Calculated properties

crystal	symmetry	method	theoretical band gap [eV]
monoclinic HfPbTl2S4	C2/c	HSE	1.36